DFT results

Compound; Space group; Method; Result
rubidium lutetium zinc selenide RbLuZnSe3; Cmcm, no. 63; r2SCAN+rVV10; "electron mass (along a) 0.24 m_e; electron mass (along c) 1.1 m_e; electron mass (along b) 1.6 m_e"
radium hydride RaH2; P63/mmc, no. 194; r²SCAN; "electron mass (in the ab plane) 0.43 m_e; electron mass (along c) 0.27 m_e"
cesium rhenium sulfide Cs4Re6S13; C2/c, no. 15; r2SCAN+rVV10; "electron mass (along b) 2.1 m_e; electron mass (at 3° from a) 3.5 m_e; electron mass (at 3° from the normal to the ab plane) 7.4 m_e"
lanthanum chromium oxide La2CrO6; C2/c, no. 15; r²SCAN; "electron mass (along b) 5.8 m_e; electron mass (at 7° from c) 16 m_e; electron mass (at 7° from the normal to the bc plane) 36 m_e"
magnesium zinc vanadium oxide MgZn6V12O24; P1, no. 1; r2SCAN+U; electron mass (along b) 27 m_e
C8H5N4NaO4; P-1; r2SCAN+rVV10; "electron mass (at 12° from a) 3.0 m_e; electron mass (at 18° from c) 8.5 m_e"
barium lanthanum indium sulfide Ba2LaInS5; Cmc21, no. 36; r2SCAN+rVV10; "electron mass (along a) 0.22 m_e; electron mass (along c) 0.40 m_e; electron mass (along b) 0.70 m_e"
indium tin vanadium fluoride InSnVF6; P1, no. 1; r2SCAN+U+rVV10; electron mass (along c) 8.7 m_e
rubidium potassium beryllium chloride RbKBe2Cl6; C2/c, no. 15; r2SCAN+rVV10; "electron mass (at 21° from c) 0.43 m_e; electron mass (across that direction) 0.52 m_e"
C36H34O4; P-1, no. 2; r2SCAN+rVV10; "electron mass (at 32° from [111]) 0.64 m_e; electron mass (at 15° from b) 3.2 m_e; electron mass (at 25° from [10−1]) 4.5 m_e"
thallium copper manganese chloride TlCuMn2Cl8; P-3, no. 147; r2SCAN+U+rVV10; "electron mass (in the ab plane) 2.0 m_e; electron mass (along c) 0.97 m_e"
sodium platinum iridium sulfide Na2PtIr2S6; C2/m, no. 12; r²SCAN; "electron mass (at 13° from [101]) 0.75 m_e; electron mass (along b) 0.82 m_e; electron mass (at 8° from [10−1]) 1.1 m_e"
C7H10N2O2; P-1, no. 2; r2SCAN+rVV10; "electron mass (at 13° from the normal to the bc plane) 10 m_e; electron mass (at 19° from [1−1−1]) 28 m_e; electron mass (at 10° from [01−1]) 47 m_e"
lead telluride PbTe2; Pnnm, no. 58; r2SCAN+rVV10; "electron mass (along c) 0.44 m_e; electron mass (along a) 0.57 m_e; electron mass (along b) 0.58 m_e"
potassium lanthanum scandium sulfide K4La3ScS8; R-3m, no. 166; r2SCAN+rVV10; "electron mass (in the ab plane) 0.66 m_e; electron mass (along c) 1.2 m_e"
BeCdGe2As4; I-4, no. 82; r²SCAN; "electron mass (in the ab plane) 0.22 m_e; electron mass (along c) 0.28 m_e"
thallium indium sulfide TlIn5S6; P21/m, no. 11; r2SCAN+rVV10; "electron mass (along b) 0.34 m_e; electron mass (at 16° from c) 0.53 m_e; electron mass (at 16° from the normal to the bc plane) 2.5 m_e"
arsenic monosulfide; C2/m, no. 12; r2SCAN+rVV10; "electron mass (along b) 0.16 m_e; electron mass (at 17° from the normal to the bc plane) 0.50 m_e; electron mass (at 17° from c) 1.3 m_e"
strontium molybdenum fluoride SrMoF6; R-3, no. 148; r2SCAN+U; "electron mass (in the ab plane) 48 m_e; electron mass (along c) 20 m_e"
Ba2CaSi4B2O14; I-42m; r²SCAN; "electron mass (in the ab plane) 0.58 m_e; electron mass (along c) 0.53 m_e"
iron trifluoride; R-3, no. 148; r2SCAN+U+rVV10; electron mass (in the ab plane) 46 m_e
monoclinic bismuth manganite; C2/c, no. 15; r2SCAN+U; "electron mass (at 28° from the normal to the ab plane) 0.63 m_e; electron mass (along b) 1.2 m_e; electron mass (at 28° from a) 6.2 m_e"
CsTc3Se4Br2; P21/c, no. 14; r2SCAN+rVV10; "electron mass (at 8° from a) 0.87 m_e; electron mass (at 8° from the normal to the ab plane) 1.4 m_e; electron mass (along b) 33 m_e"
triple perovskite barium cobalt tantalate; -; r2SCAN+U; "electron mass (in the ab plane) 1.0 m_e; electron mass (along c) 1.3 m_e"
sodium indium vanadium chloride Na2InVCl6; P1, no. 1; r2SCAN+U+rVV10; "electron mass (at 13° from [101]) 2.5 m_e; electron mass (at 25° from [1−1−1]) 8.2 m_e; electron mass (at 14° from [11−1]) 21 m_e"
MoSb4O12; I4/mmm, no. 139; r2SCAN+U; "electron mass (in the ab plane) 0.51 m_e; electron mass (along c) 0.43 m_e"
KFe(CO3)(PO4); P21; r2SCAN+U; electron mass (at 7° from a) 38 m_e
C4H6CdN8S2; P21/c, no. 14; r2SCAN+rVV10; "electron mass (along b) 3.3 m_e; electron mass (at 7° from c) 5.8 m_e; electron mass (at 7° from the normal to the bc plane) 8.0 m_e"
KCuNiF6; Ima2; r2SCAN+U; "electron mass (along c) 2.1 m_e; electron mass (along a) 13 m_e; electron mass (along b) 13 m_e"
rubidium silver cadmium sulfide RbAgCdS2; Cmme, no. 67; r2SCAN+rVV10; "electron mass (along b) 0.27 m_e; electron mass (along a) 0.42 m_e; electron mass (along c) 0.61 m_e"
ScTiSbO6; P-31c, no. 163; r²SCAN; "electron mass (in the ab plane) 1.4 m_e; electron mass (along c) 3.5 m_e"
koettigite (Zn3(AsO4)2·8H2O); -; r2SCAN+rVV10; "electron mass (at 26° from the normal to the ab plane) 0.41 m_e; electron mass (at 4° from [10−1]) 0.45 m_e; electron mass (along b) 0.48 m_e"